* H⁺ + Ta + 2e⁻ channel in the electron ionization of gas-phase TaH: PBE0-D3(BJ)//ωB97X-D3(BJ) (remark: not checked against measurements; a ground state's spin is unsure; an atom's spin-orbit lowering may be too small) thermodynamic energy threshold E_thr at 0 K 15.96 eV
* ferroelectric orthorhombic HfO2, vacancy-mediated N diffusion on the O sublattice, path: the lowest for long-range travel along one line, charge +1: r2SCAN meta-GGA (remark: a rival form or path lies close; not checked against measurements) pressure derivative of the migration barrier, dE_m/dP 1.7 Å^3, biaxial strain sensitivity of the activation energy for migration, (001) plane, tension positive -268 meV/%, change in migration barrier per unit tensile strain, uniaxial stress along [100] -71 meV/%
* OH/a-SiO2 (4.1 F nm⁻²), 0.69 intact molecules per nm²: RPBE-D3//r2SCAN+rVV10 (remark: not checked against measurements; one small patch, and a learned potential made the glass; the surface is metastable, as it has a lower form) binding energy to the surface (negative if bound) -0.33 eV
* addition MoO2F2(g) + SiH2Cl2(g) → MoO(SiH2ClO)ClF2(g): r2SCAN-D4//ωB97X-D3(BJ) (remark: not checked against measurements) 298 K reaction enthalpy -60.8 kJ mol⁻¹